First-principles data

Calculations on BaMg(SeO4)2 (R-3) with DFT (r2SCAN) yield an energy spacing of the two uppermost valence bands of 0.00 eV.
With DFT (r2SCAN), we obtain for B$_4$KLi$_3$O$_8$ (R-3) an energy spacing of the two uppermost valence bands of 0.01 eV.
With DFT (r2SCAN), we obtain for Cd$_2$O$_6$PoRb$_2$ (C2/m) an energy spacing of the two uppermost valence bands of 0.08 eV.
With DFT (r2SCAN), we obtain for AgNiS$_3$Sb (P2$_1$2$_1$2$_1$) an energy spacing of the two uppermost valence bands of 0.00 eV.